[LDA] LuSiGeTaO₈ (I4̄m2) (remark: doubtful): hole effective mass (harmonic mean over directions) = 1.547 m₀
[PBE] SnWO₅ (Pmn2₁), -1.5% strain applied along the [100] axis: hole effective mass (harmonic mean over directions) = 2.438 m₀, total energy per atom referenced to zero strain = 2.444 meV per atom, uniaxial normal stress (compression negative) = -3.452 GPa
[GLLB-SC] SnO₂ (P4₂/nmc): hole effective mass (harmonic mean over directions) = 1.399 m₀
[PBE] ordered In₀.₂₅Sc₀.₂₅Al₀.₅N (P3m1): hole effective mass (harmonic mean over directions) = 0.738 m₀, Voigt–Reuss–Hill shear modulus = 70.35 GPa, E_VRH = 183.3 GPa, elastic tensor component C11 = 255.9 GPa, elastic tensor component C12 = 104.1 GPa
[r2SCAN] Cs₂BiSbO₄ (C2): hole effective mass (harmonic mean over directions) = 3.374 m₀
[PBE] Ga₂Al₂SnO₈ (C2/m): hole effective mass (harmonic mean over directions) = 2.933 m₀
[LDA] alpha-Bi₂SeO₅, biaxial ε∥ = -1.5%, (100) plane: hole effective mass (harmonic mean over directions) = 1.776 m₀
[r2SCAN] Ge3ZrTi2O9 (P4/mmm): hole effective mass (harmonic mean over directions) = 1.558 m₀